DFT results

gas-phase dissociative electron attachment e⁻ + SiMe(vinyl) → Si(vinyl)⁻ + CH3 / PBE0-D3(BJ)//ωB97X-D3(BJ) (remark: not checked against measurements) / thermodynamic threshold energy at 0 K 1.86 eV
gas-phase dissociative ionization e⁻ + SbH2(NHMe) → SbH2⁺ + NHMe + 2 e⁻ / ωB97M-V//ωB97X-D3(BJ) (remark: not checked against measurements) / thermodynamic threshold energy at 0 K 10.91 eV